Computed values

Compound, Case, Functional, Remark, "Lattice thermal conductivity at 300 K (with only the defect's force-constant change, as if it had no mass) [W/(m K)]"
4H-SiC, "boron interstitial defect, 4H polytype, charge +3, no free-carrier scattering, 1e20 defects/cm³, averaged over directions", r2SCAN + T-matrix and Boltzmann transport, this method missed its lab check on dopants that give free carriers; the defect's scattering is probably a little low, 317